Calculated properties

formula  symmetry  system  method  result
ordered Ru₂Ge₀.₅Si₀.₅  P4/mmm  -  PBEsol+DMFT  largest lasting moment of a d shell in the paramagnet 0.223 μB; largest instantaneous moment of a d shell 1.534 μB; mass enhancement of the quasiparticles 1.305
BaMg₂S₂Se  Immm  +1.5% [001] uniaxial strain  r2SCAN  energy relative to the unstrained cell 1.405 meV/atom; uniaxial stress, positive in tension 1.225 GPa